At the r2SCAN meta-GGA level, NiCr5S8 (P2/m) shows a heat of formation of -0.96 eV per atom. At the r2SCAN meta-GGA level, Sc₆SnP₂Se₃ (C2/m, #12) shows a volume-normalised absorption cross-section of a small spherical particle in water over 400–700 nm of 17 μm²/μm³ and a volume-normalised absorption cross-section of a small spherical particle in water over 700–1350 nm of 9.3 μm²/μm³.